First-principles data

| Formula | System | Method | Remark | Result |
|---|---|---|---|---|
| amorphous SiO2 surface bearing 4.1 OH groups per nm² | reaction O-H* + Si3H8 → O-SiH(SiH3)2* + H2, 1.45 nm² cell | rev-vdW-DF2//r2SCAN+rVV10 | not checked against measurements; one patch of a glass that a learned potential made; the slab has a lower form | final-state energy with products adsorbed, relative to reactants at infinite separation -1.02 eV; overall energy change of reaction from isolated reactants to isolated products -0.97 eV; E_des of the gaseous product 0.05 eV |
| W (110), bare | reaction SiH2I2 → SiH2I* + I* at a full inhibitor layer of (dimethylamino)trimethylsilane (bound by SiMe3(NMe2) → SiC5H14N* + ½ H2; 2.0 per nm²), less one molecule per cell,, 1.48 nm² cell | r2SCAN+rVV10 | not checked against measurements; other bonds change too | final-state energy with products adsorbed, relative to reactants at infinite separation -5.97 eV |